- Cr2F2OSr2Te2 [I4/mmm, no. 139], P = 12 GPa: r²SCAN density of states within about 0.2 eV of the Fermi energy 0.182 states/eV per atom, spin polarisation in the vicinity of the Fermi level 97.30 %, highest spin magnetic moment among all atomic sites 3.289 μ_B
- MnCuZn6 [P4/mmm]: optB88-vdW density of states within about 0.2 eV of the Fermi energy 0.334 states/eV per atom, spin polarisation in the vicinity of the Fermi level -23.13 %, highest spin magnetic moment among all atomic sites 2.923 μ_B
- AuBiOSe [Cmme, no. 67]: r²SCAN density of states within about 0.2 eV of the Fermi energy 0.017 states/eV per atom
- Ag2Al [Cmmm, no. 65]: LDA density of states within about 0.2 eV of the Fermi energy 0.248 states/eV per atom
- CNbRuTa [P-6m2, no. 187]: HSE density of states within about 0.2 eV of the Fermi energy 0.488 states/eV per atom
- Mn3Pb [Pm-3m]: AM05 (remark: not the ground state) density of states within about 0.2 eV of the Fermi energy 1.414 states/eV per atom, average Fermi velocity 2.413 10⁵ m/s, spin polarisation in the vicinity of the Fermi level -53.00 %, highest spin magnetic moment among all atomic sites 3.627 μ_B
- Mg2La2Cu2Si3Ge [C2]: HSE density of states within about 0.2 eV of the Fermi energy 0.304 states/eV per atom
- NiRh2 [Immm, no. 71]: vdW-DF-cx density of states within about 0.2 eV of the Fermi energy 1.735 states/eV per atom, average Fermi velocity 2.636 10⁵ m/s